According to r2SCAN meta-GGA, a neutral selenium-site vacancy (V_Se) (6-fold site) in BaSe3 in P-421m (32 atoms per supercell) has a mean outward NN displacement Δr around the defect of -0.718 Å and a maximum atomic displacement in the host lattice of 0.785 Å.
According to r2SCAN meta-GGA, a neutral silicon-site vacancy (V_Si) (site 12 of 15) in GeSi15 in Cm (48 atoms per supercell) has a mean outward NN displacement Δr around the defect of -0.197 Å and a maximum atomic displacement in the host lattice of 0.451 Å.
At the PBE+D3(BJ) level, a neutral sulfur-site vacancy (V_S) (site 4 of 8) in Zr2WMoS8 in P3m1 (36 atoms per supercell) shows a mean outward NN displacement Δr around the defect of 0.032 Å and a maximum atomic displacement in the host lattice of 0.253 Å.
At the rev-vdW-DF2 level, neutral antisite tungsten on the selenium sublattice (W_Se) in WMoSeTe3 in P3m1 (24 atoms per supercell) shows a mean outward NN displacement Δr around the defect of -0.170 Å and a maximum atomic displacement in the host lattice of 0.172 Å.
At the PBE+D3(BJ) level, a neutral tellurium-site vacancy (V_Te) (site 2 of 2) in Sn2SSeTe2 in P3m1 (24 atoms per supercell) shows a mean outward NN displacement Δr around the defect of -0.014 Å and a maximum atomic displacement in the host lattice of 0.107 Å.
At the DFT (PBEsol) level, a neutral antimony-site vacancy (V_Sb) in Ba2LaSbO6 in R-3 (40 atoms per supercell) shows a mean outward NN displacement Δr around the defect of 0.245 Å and a maximum atomic displacement in the host lattice of 0.320 Å.
According to r2SCAN meta-GGA, neutral antisite gallium on the chromium sublattice (Ga_Cr) in CrGaO3 in R3c (40 atoms per supercell) has a mean outward NN displacement Δr around the defect of -0.005 Å and a maximum atomic displacement in the host lattice of 0.024 Å.
At the DFT (PBE) level, a neutral sulfur-site vacancy (V_S) (site 3 of 4) in Cd3Zn2S4Se in Cm (30 atoms per supercell) shows a mean outward NN displacement Δr around the defect of 0.100 Å and a maximum atomic displacement in the host lattice of 0.746 Å.
At the DFT-LDA level, neutral antisite indium on the gold sublattice (In_Au) (next to 3 Ag, 6 Au and 2 In) in Au3AgIn in P3m1 (30 atoms per supercell) shows a mean outward NN displacement Δr around the defect of 0.046 Å and a maximum atomic displacement in the host lattice of 0.565 Å.
At the r2SCAN meta-GGA level, neutral antisite cadmium on the zinc sublattice (Cd_Zn) (site 1 of 2) in Mg2CdZn2O5 in Cm (30 atoms per supercell) shows a mean outward NN displacement Δr around the defect of 0.179 Å and a maximum atomic displacement in the host lattice of 0.188 Å.
At the r2SCAN meta-GGA level, neutral antisite cadmium on the zinc sublattice (Cd_Zn) in Cd2HgZnTe4 in P3m1 (32 atoms per supercell) shows a mean outward NN displacement Δr around the defect of 0.127 Å and a maximum atomic displacement in the host lattice of 0.144 Å.
At the DFT (PBE) level, a neutral antimony-site vacancy (V_Sb) in In2SbAs in P-4m2 (32 atoms per supercell) shows a mean outward NN displacement Δr around the defect of -0.208 Å and a maximum atomic displacement in the host lattice of 0.654 Å.